Calculated properties

According to PBEsol, monoclinic TiNbGe2Si2 [C2] has an E_form of -0.6 eV atom⁻¹.
At the PBEsol level, Sc5In3N8 [P4mm] shows an E_form of -1.2 eV atom⁻¹.
At the r2SCAN level, MgHgZn2TeSe3 [Cm] shows an E_form of -0.8 eV atom⁻¹.
According to MS2, trigonal MgPb3Sn2Se6 [P3m1] (remark: doubtful: it includes the strain energy of another functional's geometry) has an E_form of -0.6 eV atom⁻¹.
According to r2SCAN, orthorhombic Sn2Cd2PbSeTe4 [Cmmm] has an E_form of -0.4 eV atom⁻¹.
At the optB88-vdW level, Ba5Nb4O15 [P-3m1] shows an E_form of -3.3 eV atom⁻¹.
According to r2SCAN+D3(BJ), orthorhombic Rb2TiF5 [Immm] (remark: doubtful: it includes the strain energy of another functional's geometry) has an E_form of -3.4 eV atom⁻¹.
At the PET-OMat-S (machine-learned potential) level, monoclinic FeRu5Sn6 [C2/m] shows an E_form of 0.0 eV atom⁻¹.
According to MACE-MPA-0 (machine-learned potential), AgAu3Cd2O8 [P-1] has an E_form of -0.5 eV atom⁻¹.
According to LDA, monoclinic Mg2SiGeO6 [Cm] (remark: doubtful: it includes the strain energy of another functional's geometry) has an E_form of -2.6 eV atom⁻¹.
According to PET-OMAD-S (machine-learned potential), monoclinic In2GaAl2BAs6 [Cm] has an E_form of -0.2 eV atom⁻¹.
At the PBEsol level, tetragonal Ni8Pd2AlGa5 [I4/mmm] shows an E_form of -0.4 eV atom⁻¹.
According to r2SCAN+rVV10, rhombohedral IrCo2NiGa4 [R-3m] (remark: doubtful: it includes the strain energy of another functional's geometry) has an E_form of -0.3 eV atom⁻¹.
At the PBEsol level, monoclinic Ta3GeSi5 [C2] shows an E_form of -0.5 eV atom⁻¹.
At the PET-OMat-S (machine-learned potential) level, monoclinic PtSSe [Pm] (remark: doubtful: it includes the strain energy of another functional's geometry) shows an E_form of -0.4 eV atom⁻¹.
According to r2SCAN+rVV10, Ti4Mn4Co4SnGe3 [P-43m] has an E_form of -0.3 eV atom⁻¹.
At the HSE06+D3(BJ) level, monoclinic ordered Hf0.5Ti0.5Se2 [C2/m] (remark: doubtful: it includes the strain energy of another functional's geometry) shows an E_form of -1.4 eV atom⁻¹.
At the vdW-DF-cx level, trigonal ScInCrWO8 [P3m1] (remark: doubtful: it includes the strain energy of another functional's geometry) shows an E_form of -2.3 eV atom⁻¹.
At the r2SCAN level, cubic Ti4Ni7AgAl4 [P-43m] shows an E_form of -0.5 eV atom⁻¹.
At the HSE06 level, orthorhombic Ti3Ir2CuGaAl2 [Amm2] (remark: doubtful: it includes the strain energy of another functional's geometry) shows an E_form of -0.8 eV atom⁻¹.
According to MS0, monoclinic CdAl4As2P2S [Pm] (remark: doubtful: it includes the strain energy of another functional's geometry) has an E_form of -0.7 eV atom⁻¹.
At the PBEsol level, rhombohedral Ti2GaN [R3m] shows an E_form of -1.3 eV atom⁻¹.
According to r2SCAN+rVV10, orthorhombic ordered Hg0.5Zn0.5Te [Pmn21] has an E_form of -0.3 eV atom⁻¹.
According to PBEsol, monoclinic Ca2ScAgTe4 [P2/m] has an E_form of -1.1 eV atom⁻¹.